Cs2AsP2 (No. 12) / PBE0 (remark: doubtful: it includes the strain energy of another functional's geometry) / energy of mixing from Cs2As3 and Cs2P3 in the Fmmm structure: 20.10 meV/atom